Calculated properties

When interstitial Sc in diamond cubic Si in Fd-3m (charge +1, spin 1, about C3v symmetry, nucleus: Si with 4 Si at 2.35 to 2.48 Å and 1 Sc at 2.77 Å, 2.77 Å from the atom with the most spin, mean of 3 alike) is calculated with DD-PBE0 on HSE06 geometries (remark: the ground state is unsure), the atomic spin population (Voronoi partitioning) is 0.069 electrons.